Computed values

We ran hybrid DFT (HSE06) on a neutral copper interstitial in Cd₃HgZn₂Te₆ (cadmium mercury zinc telluride) (space group P3m1) (periodic cell with 36 atoms) (remark: doubtful) and found that its calculated largest gap near EF is 0.981 eV.

We ran DFT (r2SCAN) on CGe₁₄Sn (space group P3m1) and found that its electronic density of states near the Fermi level (within about 0.4 eV) is 0.072 states/eV per atom.

We ran DFT (PBEsol) on the NiO₃Si (001) surface (space group C2/c) (thickness t = 9.7 Å) (remark: doubtful: the cells may differ in a second way, such as a distortion that only some of them made, so their differences needn't come from the stated change) and found that its ionization energy is 6.06 eV.

When intermetallic Ir₄RhCu₂ (space group Immm) is calculated with PET-OMAD-S (machine-learned potential), the bulk modulus K is 288 GPa.

We ran DFT (r2SCAN) on the intermetallic VNi₈ (101) surface (space group I4/mmm) (thickness t = 9.4 Å) (remark: doubtful) and found that its calculated band gap Eg is 0.00 eV.

We ran hybrid DFT (HSE06) on the intermetallic Ti₂Rh₃ (001) surface (space group I4/mmm) (thickness t = 14.9 Å) and found that its work function φ is 4.18 eV.

We ran r2SCAN+rVV10 on a nanosheet of GaHgITe (space group P3m1) (2-layer stack) and found that its calculated band gap Eg is 1.23 eV.

When the BrI₂Na₃ (110) surface (space group I4/mmm) (thickness t = 6.3 Å) is calculated with DFT (PBEsol), the surface formation energy is 0.11 J/m^2.

When an indium-for-germanium substitution in GeSc₄Te₃ (space group Cmmm) (1 out of 4) is calculated with DFT (r2SCAN), the electronic density of states near the Fermi level (within about 0.4 eV) is 0.472 states/eV per atom.

We ran hybrid DFT (HSE06) on a silicon-for-boron substitution (site 2 of 2) in Al₄As₇B₃ (space group Imm2) (1 out of 6) and found that its calculated largest gap near EF is 1.106 eV and its calculated E_LUMO − E_HOMO is 0.000 eV.

We ran DFT (PBEsol) on a film, in (112̄0) orientation, of CuFeSb (copper iron antimonide) (thickness: approx. 8 Å) and found that its work function φ is 4.47 eV.

When the intermetallic Fe₅Pt₂PdNi₂ (110) surface (space group P4/mmm) (thickness t = 7.4 Å) is calculated with DFT (r2SCAN), the calculated band gap Eg is 0.00 eV.

We ran DFT (PBEsol) on AlCu₂Ga₅Ir₂Ni₂ (space group I4mm) and found that its volume per atom is 12.9 Å3/atom.

When the (110) facet of CdTe (cadmium telluride) (space group P4₂/mnm) (thickness t = 8.4 Å) is calculated with DFT (r2SCAN), the mean NN distance is 2.721 Å, the film thickness t from the outermost nuclear positions is 7.418 Å and the smallest interatomic separation is 2.692 Å.

We ran DFT (r2SCAN) on CN₆Nb₆W (space group Cm) and found that its electronic density of states near the Fermi level (within about 0.4 eV) is 0.138 states/eV per atom.

When a (100) film of YbRu2Si2 (about 8 Å thick) is calculated with DFT (r2SCAN), the electronic density of states near the Fermi level (within about 0.2 eV) is 0.486 states/eV per atom.

When a (100) film of RhPd4Ni4 (about 8 Å thick (on the ordered crystal's own axes), with Co for the outermost Ni) is calculated with DFT (PBEsol) (remark: doubtful: the average over energy may be far from the value at the Fermi level itself, and can even change the other way), the electronic density of states near the Fermi level (within about 0.2 eV) is 1.276 states/eV per atom.

We ran DFT (PBEsol) on intermetallic Rh₄CuAl₅ (space group P4/mmm) and found that its calculated band gap Eg is 0.00 eV.

When a neutral silver vacancy defect in wurtz-stannite AgCd₂GaSe₄ (vs. pure elements, 32 atoms/cell) is calculated with DFT (PBEsol), the energy of formation is 0.98 eV.

We ran DFT (PBEsol) on the (010) surface of ScAgTe2O8 (space group Cmmm) (7.1 Å film) and found that its work function φ is 5.93 eV.

When AlAsGaInP₂ (space group C2) is calculated with DFT (PBEsol), the bulk modulus K is 74 GPa.

We ran hybrid DFT (HSE06) on neutral titanium on the platinum site (site 3 of 3) in intermetallic Ti₂RuPt₅ (space group Pbam) (vs. pure elements, 32 atoms/cell) (remark: doubtful: it includes the strain energy of another functional's geometry) and found that its energy of formation is -0.54 eV.

When intermetallic Rh₂Pt (space group Pnma) is calculated with AM05 (remark: doubtful: it includes the strain energy of another functional's geometry), the formation energy per atom is -0.01 eV/atom.

We ran r2SCAN+SOC on CaInGe (space group P63/mmc) and found that its formation energy per atom is -0.53 eV/atom.